DFT results

## MnIrB4 [Pmm2]
r2SCAN+rVV10 results
net magnetic moment: 0.0 μB per atom